Calculated properties

## aqueous [Ta(C4H3O6)(OH)3]⁻, distorted octahedral, singlet, ligand bound by 1 alcohol O and 2 carboxyl O, protonated at alcohol O; ligand, in any protonation state: L-tartrate
B3LYP-D4/C-PCM with no outer waters results
bond length from Ta to the ligand's alcohol O: 1.977 Å
length of the shortest bond between Ta and a carboxyl O of the ligand: 2.149 Å
largest distance from Ta to a coordinated carboxyl O atom: 2.162 Å
shortest distance from Ta to a coordinated hydroxide oxygen: 1.924 Å
length of the longest tantalum–hydroxide bond: 1.933 Å

## Ta adatom on the mixed Si/Ta-terminated Ta$_2$Si(101) surface (CuAl$_2$ structure), ideal cut, lowest-energy termination
RPBE + transition-state theory with r2SCAN vibrations results
remark: the same calculation in r2SCAN missed its lab check on pure metals' adatoms; its lowest form is Ta on Si's site plus Si adatom; a lower path may exist; this ideal face wouldn't be stable in equilibrium
base-10 logarithm of the defect diffusion coefficient (cm²/s) across [-1-11] at 300 °C: -23.0
common logarithm of the surface mass-transport product δD (cm³/s) across [-1-11] in stoichiometric material at 100 °C: -48.3
common logarithm of the surface mass-transport product δD (cm³/s) across [-1-11] in stoichiometric material at 300 °C: -35.2
common logarithm of the surface mass-transport product δD (cm³/s) across [-1-11] in stoichiometric material at 400 °C: -31.6

## amorphous Si$_3$N$_4$ with surface densities of 4.3 NH$_2$ and 4.3 NH per nm², MoF6 adsorbed on a full inhibitor layer of acetic acid (bound by AcOH + NH2* → C2H3O2* + NH3; 4.3 per nm²), less one molecule per cell,, 1.16 nm² cell
rev-vdW-DF2//r2SCAN+rVV10 results
remark: not checked against measurements; one patch of a glass that a learned potential made; the slab has a lower form
energy of molecular adsorption, with negative values meaning bound: -0.53 eV

## *BHOH → *BOH + *H over Mo(321)
r2SCAN+rVV10//rev-vdW-DF2 results
remark: not checked against measurements
reaction energy with each species adsorbed separately: -0.36 eV

## wurtzite AlN with Zn on 8.33% of the cation sites and Ti on 8.33% of the cation sites, (0001) film at -1% biaxial strain, one quasi-random Al40Zn4Ti4N48 cell, single domain
r2SCAN+rVV10 results
remark: not checked against measurements
piezoelectric tensor element e33: 1.51 C m⁻²
piezoelectric tensor element e31: -0.65 C m⁻²
piezoelectric tensor element e15: -0.33 C m⁻²
e31,f: -1.15 C m⁻²

## cubic zinc-blende Al$_{0.83}$Sc$_{0.17}$N with 2.08% of the cations substituted by Y, stress-free, one quasi-random Al39Sc8YN48 cell
PBEsol results
remark: not checked against measurements
energy relative to the wurtzite phase: 71.7 meV per formula unit

## Ga$_2$O$_3$ with an amorphous structure, Ga atom (bonded to 4 O; to 5 O without the defect; 2.17 Å from the defect) at an O vacancy holding one H (charge +1; as H on metal; the missing O was bonded to 3 Ga; nearest metals Ga at 1.9 Å, Ga at 2.2 Å, Ga at 2.3 Å, Ga at 3.3 Å and Ga at 3.7 Å)
LAK on r2SCAN geometries results
remark: such values missed their lab check; a learned potential made the glass
⁷¹Ga QCC (C_Q): 23.4 MHz

## ZrF$_4$ adsorbed on hydroxylated α-Al$_2$O$_3$(0001) with 15.3 × 10¹⁴ bridging OH per cm², coverage 0.73 per nm², intact
RPBE-D3//r2SCAN+rVV10 results
remark: not checked against measurements
binding energy to the surface (negative if bound): -1.75 eV

## Q³ α-cristobalite SiO$_2$(101) surface (4.9 SiOH nm⁻²), band of the symmetric C-H stretch of CH3 bonded to N (4 modes per cell) at the reacting site after the step O-H* + SiMe2(NMe2)2 → O-SiMe(NMe2)2* + CH4, 1.6 nm² cell
rev-vdW-DF2 results
remark: such values missed their lab check in r2SCAN+rVV10; the product may have lower forms
intensity-weighted harmonic frequency ΣI_iω_i/ΣI_i: 2876 cm-1

## gas-phase dissociative electron attachment e⁻ + PdCp → Pd⁻ + Cp
ωB97M-V//ωB97X-D3(BJ) results
remark: not checked against measurements; a structure keeps a stray imaginary mode
minimum energy thermochemically required for the reaction at 0 K: 1.52 eV

## CCHCHCHCC–TiSi$_2$(131) adsorption system (Strukturbericht C54 substrate, Si/Ti termination, Miller indices in the a < b < c setting)
RPBE//rev-vdW-DF2 results
remark: the same calculation in rev-vdW-DF2 missed its lab check
formation energy (reference species: CH$_4$(g), H$_2$(g)): 8.58 eV

## Cl-covered Si(001)-2×1, strained by −1.5% in its plane, reaction SiH4(g) + Cl* → H* + SiH3Cl(g) (exchange with a surface group; the two bonds swap partners) at a surface Si atom, 2.29 nm² cell
ωB97M-V//r2SCAN+rVV10 results
remark: not checked against measurements
binding energy before reaction (negative if bound): -0.15 eV
E(separated products) − E(separated reactants): -0.03 eV
reaction energy from separated reactants to adsorbed products, before desorption: 0.01 eV